Computed values

According to r2SCAN+rVV10, P-4m2 InGaP$_{2}$(112) [zincblende (110)] on P6$_{3}$/mmc LaSeF(10-12) has a W$_{sep}$ of 0.899 J/m², a smallest cross-interface atomic separation of 2.64 Å and a dipole potential step across the interface of 1.36 eV.
According to r2SCAN+rVV10 with HSE06 band edges, the anatase-structured TiO$_{2}$(101)/In(101) interface has a φ$_{Bn}$ of 0.109 eV.
At the r2SCAN+rVV10 level, Fm-3m Au(111) on P2$_{1}$/m Zn$_{3}$Mo$_{2}$O$_{9}$(001) shows a smallest cross-interface atomic separation of 2.44 Å and a dipole potential step across the interface of 0.490 eV.
According to r2SCAN+rVV10 with HSE06 band edges, a P6$_{3}$/mmc Tl(0001)/P2$_{1}$/c ZrO$_{2}$(110) stack, coincidence cell 2 (remark: this method failed a lab check: a barrier's change between two metals on one substrate) has a φ$_{Bn}$ of 1.50 eV and a φ$_{Bp}$ of 3.70 eV.